r2SCAN+rVV10 run on Na4VS4 (I-42m) finished: mean electron mass = 5.50 m_e
r2SCAN meta-GGA run on Y5Ru2In (I4/mcm) finished: magnetisation = 0.022 T, spin polarisation at Fermi level = 2 %
r2SCAN meta-GGA run on Nb4AuB2S (P-6m2) finished: reflectance (450 nm) = 49 %, reflectance (550 nm) = 43 %, reflectance (633 nm) = 50 %, reflectance (650 nm) = 53 %
r2SCAN meta-GGA run on Zr4CoNiP2 (Pm) finished: mean Bader charge (Zr) = 1.49 e, mean Bader charge (Co) = -1.34 e, mean Bader charge (Ni) = -1.31 e, mean Bader charge (P) = -1.65 e
HSE06 hybrid DFT run on NaAtO3 (Pnma) finished: calculated band gap = 4.79 eV
r2SCAN meta-GGA run on Ba3In2 (I4/mmm) finished: energy of formation = -0.46 eV/atom
r2SCAN+rVV10 run on Th(SO4)2·9H2O (P21/m) finished: distance to the next valence band = 0.00 eV
r2SCAN+rVV10 shifted to the HSE06 gap run on NaYTe2 (R-3m) finished: refractive index at long wavelengths = 2.57, electronic permittivity = 6.59, refractive index at 589 nm = 2.85, birefringence at long wavelengths = 0.152, birefringence at 589 nm = 0.258, onset of direct absorption at 1 per μm = 2.97 eV
r2SCAN+rVV10 run on C18H17NO2S (P21) finished: mean Bader charge (C) = 0.12 e, mean Bader charge (H) = 0.08 e, mean Bader charge (O) = -1.19 e, mean Bader charge (N) = -1.30 e, mean Bader charge (S) = 0.07 e
r2SCAN+rVV10 run on Cs2NaSnSb2 (Ibam), 119Sn Mössbauer parameters finished: isomer shift against CaSnO3 or SnO2 (Sn) = 2.68 mm/s, quadrupole splitting (Sn) = 0.02 mm/s, field gradient Vzz (Sn) = -0.26 ×10²¹ V/m², field gradient's asymmetry (Sn) = 0.21
r2SCAN meta-GGA run on RbLaO2 (R-3m) finished: field gradient Vzz (Rb) = -8.22 ×10²¹ V/m², field gradient's asymmetry (Rb) = 0.00, quadrupole coupling size (Rb) = 26.5 MHz, highest NQR line (Rb) = 13.3 MHz, field gradient Vzz (La) = 19.4 ×10²¹ V/m², field gradient's asymmetry (La) = 0.00
r2SCAN meta-GGA run on BaScAsH2 (Cmcm) finished: quadrupole coupling size (Sc) = 6.74 MHz, highest NQR line (Sc) = 1.44 MHz, field gradient Vzz (As) = 2.72 ×10²¹ V/m², field gradient's asymmetry (As) = 0.27, quadrupole coupling size (As) = 20.4 MHz, highest NQR line (As) = 10.3 MHz
r2SCAN meta-GGA run on Sr4In3Sn (Pmm2) finished: elastic constant (C11) = 63.3 GPa, elastic constant (C12) = 21.0 GPa, elastic constant (C13) = 17.3 GPa, elastic constant (C22) = 45.9 GPa, elastic constant (C23) = 16.0 GPa, elastic constant (C33) = 63.7 GPa
r2SCAN+rVV10 run on Cs5Tc2N6 (C2/c) finished: energy above hull = 12 meV/atom, cohesive energy = 3.93 eV/atom, density = 4.76 g/cm³
r2SCAN meta-GGA run on La2PdPt4Ge3 (P-4m2) finished: mean Bader charge (La) = 1.70 e, mean Bader charge (Pd) = -0.31 e, mean Bader charge (Pt) = -0.99 e, mean Bader charge (Ge) = 0.29 e
r2SCAN meta-GGA run on Bi3B6O14 (P1) finished: energy of formation = -2.08 eV/atom